Computed values

Rb2Sc2Bi2S in I4/mmm by r²SCAN+rVV10 → Sc–S nearest-neighbor distance 2.48 Å, Sc–Bi nearest-neighbor distance 3.17 Å, Rb–S nearest-neighbor distance 3.34 Å
Zr₅CSb₃ in P6₃/mcm by DFT-r2SCAN → Zr–C nearest-neighbor distance 2.36 Å, Zr–Zr nearest-neighbor distance 2.94 Å, Zr–Sb nearest-neighbor distance 2.95 Å
Ta4C2SbP in P-6m2 by DFT-r2SCAN → Ta–C nearest-neighbor distance 2.19 Å, Ta–P nearest-neighbor distance 2.57 Å, Ta–Sb nearest-neighbor distance 2.90 Å
Hf₃ZnGa₃ in C2/m by DFT-r2SCAN → Zn–Ga nearest-neighbor distance 2.41 Å, Ga–Ga nearest-neighbor distance 2.49 Å, Hf–Ga nearest-neighbor distance 2.76 Å
Sc₆Fe₂Al in Immm by DFT-r2SCAN → Fe–Fe nearest-neighbor distance 2.17 Å, Sc–Fe nearest-neighbor distance 2.63 Å, Sc–Al nearest-neighbor distance 2.88 Å
C8H8FNO in Cc by r²SCAN+rVV10 → H–N nearest-neighbor distance 1.02 Å, C–H nearest-neighbor distance 1.08 Å, C–O nearest-neighbor distance 1.24 Å, C–F nearest-neighbor distance 1.36 Å, C–C nearest-neighbor distance 1.38 Å
RbTl₂WF₆ in C2/m by r²SCAN+U → W–F nearest-neighbor distance 2.07 Å, Tl–F nearest-neighbor distance 2.68 Å, Rb–F nearest-neighbor distance 2.74 Å
PbAlO(AsO₄) in C2/c by DFT-r2SCAN → As–O nearest-neighbor distance 1.68 Å, Al–O nearest-neighbor distance 1.81 Å, Pb–O nearest-neighbor distance 2.30 Å
C₈H₁₈Cl₆N₁₀P₆ in P1̄ by r²SCAN+rVV10 → C–H nearest-neighbor distance 1.09 Å, C–N nearest-neighbor distance 1.46 Å, P–N nearest-neighbor distance 1.57 Å, P–Cl nearest-neighbor distance 2.02 Å
Fe₃Co₅ in C2 by DFT-r2SCAN → Fe–Co nearest-neighbor distance 2.43 Å, Co–Co nearest-neighbor distance 2.45 Å
Zr₄CoAg in P4/mmm by DFT-r2SCAN → Zr–Co nearest-neighbor distance 2.80 Å, Zr–Ag nearest-neighbor distance 3.03 Å
MnNiCu2 in I4/mmm by DFT-r2SCAN → Cu–Cu nearest-neighbor distance 2.51 Å, Mn–Ni nearest-neighbor distance 2.51 Å
NbPt12Al3 in P4/mmm by DFT-r2SCAN → Pt–Al nearest-neighbor distance 2.68 Å, Pt–Pt nearest-neighbor distance 2.75 Å, Nb–Pt nearest-neighbor distance 2.77 Å
FeVO₄-IV by r²SCAN+U → V–O nearest-neighbor distance 1.74 Å, Fe–O nearest-neighbor distance 1.93 Å
Nd₂Si₂O₇ in P2₁/c by DFT-r2SCAN → Si–O nearest-neighbor distance 1.60 Å, Nd–O nearest-neighbor distance 2.35 Å
Tl₂CdPuSe₄ in P2/m by r²SCAN+rVV10 → Pu–Se nearest-neighbor distance 2.81 Å, Cd–Se nearest-neighbor distance 2.85 Å, Tl–Se nearest-neighbor distance 3.21 Å
CaYRu2Si4 in Pm by DFT-r2SCAN → Ru–Si nearest-neighbor distance 2.34 Å, Y–Si nearest-neighbor distance 2.97 Å, Ca–Si nearest-neighbor distance 2.99 Å
Na3LaNp2Te6 in C2/m by r²SCAN+rVV10 → Np–Te nearest-neighbor distance 3.17 Å, Na–Te nearest-neighbor distance 3.21 Å, La–Te nearest-neighbor distance 3.22 Å
h-FeScO₃ by r²SCAN+U → Fe–O nearest-neighbor distance 1.94 Å, Sc–O nearest-neighbor distance 2.14 Å
Cu2NpRuO8 in Cmmm by r²SCAN+U → Ru–O nearest-neighbor distance 1.78 Å, Cu–O nearest-neighbor distance 1.90 Å, Np–O nearest-neighbor distance 1.91 Å
Sc₃Au₂Ga₃ in P6̄2m by DFT-r2SCAN → Sc–Au nearest-neighbor distance 2.79 Å, Au–Ga nearest-neighbor distance 2.81 Å
Pd12AlBi3 in P4/mmm by DFT-r2SCAN → Pd–Al nearest-neighbor distance 2.72 Å, Pd–Pd nearest-neighbor distance 2.72 Å, Pd–Bi nearest-neighbor distance 2.87 Å
Pd2Au2Zn3 in C2/m by DFT-r2SCAN → Au–Zn nearest-neighbor distance 2.59 Å, Pd–Zn nearest-neighbor distance 2.64 Å
Hf₄MnCu in P4/mmm by DFT-r2SCAN → Hf–Cu nearest-neighbor distance 2.83 Å, Hf–Mn nearest-neighbor distance 2.94 Å
Sc₂AuZn₂ in Cm by DFT-r2SCAN → Zn–Zn nearest-neighbor distance 2.61 Å, Au–Zn nearest-neighbor distance 2.73 Å, Sc–Au nearest-neighbor distance 2.77 Å, Sc–Zn nearest-neighbor distance 2.80 Å
TiPd₄Sn in C2/m by DFT-r2SCAN → Ti–Pd nearest-neighbor distance 2.75 Å, Pd–Sn nearest-neighbor distance 2.76 Å
Zr₃RuIr₂Ga₃ in P6̄2m by DFT-r2SCAN → Ru–Ga nearest-neighbor distance 2.60 Å, Ir–Ga nearest-neighbor distance 2.69 Å, Zr–Ir nearest-neighbor distance 2.80 Å
C₄H₁₀N₄Si in P2₁ by r²SCAN+rVV10 → C–H nearest-neighbor distance 1.08 Å, N–N nearest-neighbor distance 1.29 Å, C–N nearest-neighbor distance 1.32 Å, Si–N nearest-neighbor distance 1.83 Å
Ra₃Ir(CN)₃ in P6₃/m by DFT-r2SCAN → C–N nearest-neighbor distance 1.23 Å, Ir–C nearest-neighbor distance 1.89 Å, Ra–N nearest-neighbor distance 2.85 Å
FrLa₂AgS₄ in Cmcm by r²SCAN+rVV10 → Ag–S nearest-neighbor distance 2.53 Å, La–S nearest-neighbor distance 2.87 Å, Fr–S nearest-neighbor distance 3.43 Å
LaZnGa4 in Cmcm by DFT-r2SCAN → Ga–Ga nearest-neighbor distance 2.56 Å, Zn–Ga nearest-neighbor distance 2.56 Å, La–Ga nearest-neighbor distance 3.05 Å
RbCdSnBr₅ in C2/c by r²SCAN+rVV10 → Cd–Br nearest-neighbor distance 2.60 Å, Sn–Br nearest-neighbor distance 2.86 Å, Rb–Br nearest-neighbor distance 3.36 Å